Calculated properties

Crystal & Symmetry & Theory & Remark & RPA energy released on O$_{2}$ uptake [eV per molecule] \\
\hline
Na4CdP2 & R-3m & the RPA on a reaction (on r2SCAN's orbitals, with some energies from r2SCAN) & with the correction of another form of a product & 8.71 \\